Computed values

scalar-relativistic r²SCAN predicts that an isolated pair of neutral Cl and Ar atoms (lowest electronic state found, positive if the Ar end is positive) has a dipole moment (2.8 Å apart) of 0.75 D and a dipole moment (3 Å apart) of 0.52 D.

ωB97M-V without VV10//ωB97X-D3(BJ) gives gaseous Nb(NMe2)3 (name: tris(dimethylamido)niobium) a dipole moment of 0.47 D.

PBE0-D3(BJ) gives gaseous InH2Me a dipole moment of 0.69 D, a HOMO energy of -7.57 eV, a computed HOMO-LUMO gap of 6.02 eV, a zero-point energy of 121.9 kJ/mol, a standard entropy at 298 K of 291 J/(mol K) and a harmonic wavenumber of the strongest infrared band of 1784 cm-1.

ωB97X-D3(BJ) gives gaseous W(SiCl(OSiH3)2)Cl4 a dipole moment of 2.09 D.

PBE0-D3(BJ) gives gaseous PH2(SiMe3) a dipole moment of 1.53 D, a HOMO energy of -7.05 eV, a computed HOMO-LUMO gap of 6.70 eV, a zero-point energy of 337.4 kJ/mol, a standard entropy at 298 K of 391 J/(mol K) and a harmonic wavenumber of the strongest infrared band of 864 cm-1.

PBE0-D3(BJ) gives gaseous Si(iPr)(OMe)3 a dipole moment of 1.16 D, a HOMO energy of -7.60 eV, a computed HOMO-LUMO gap of 7.41 eV, a zero-point energy of 584.6 kJ/mol, a standard entropy at 298 K of 514 J/(mol K) and a harmonic wavenumber of the strongest infrared band of 1147 cm-1.

PBE0-D3(BJ) gives gaseous [LiH]2 a dipole moment of 0.00 D, a HOMO energy of -5.81 eV, a computed HOMO-LUMO gap of 5.36 eV, a zero-point energy of 31.4 kJ/mol, a standard entropy at 298 K of 216 J/(mol K) and a harmonic wavenumber of the strongest infrared band of 979 cm-1.

scalar-relativistic r²SCAN gives an isolated pair of neutral Tc and Ru atoms (lowest electronic state found, positive if the Ru end is positive) a dipole moment (1.3 Å apart) of -0.45 D, a dipole moment (1.4 Å apart) of -0.55 D, a dipole moment (1.5 Å apart) of -0.49 D, a dipole moment (1.6 Å apart) of -0.42 D, a dipole moment (1.8 Å apart) of -0.32 D and a dipole moment (2 Å apart) of -0.04 D.

PBE0-D3(BJ) predicts that gaseous Sc(NMe2)3 has a dipole moment of 0.00 D, a HOMO energy of -5.62 eV, a computed HOMO-LUMO gap of 4.54 eV, a zero-point energy of 638.2 kJ/mol, a standard entropy at 298 K of 514 J/(mol K) and a harmonic wavenumber of the strongest infrared band of 2952 cm-1.

ωB97M-V without VV10//ωB97X-D3(BJ) gives gaseous Co(SiH3)(CO)3 (name: tricarbonyl(silyl)cobalt) a dipole moment of 1.41 D.

ωB97M-V without VV10//ωB97X-D3(BJ) gives gaseous HfF4(NH3) (name: amminetetrafluorohafnium) a dipole moment of 5.60 D.

PBE0-D3(BJ) gives gaseous Ru(iPrCp)2 a dipole moment of 0.32 D, a HOMO energy of -5.92 eV, a computed HOMO-LUMO gap of 5.71 eV, a zero-point energy of 889.3 kJ/mol, a standard entropy at 298 K of 541 J/(mol K) and a harmonic wavenumber of the strongest infrared band of 3127 cm-1.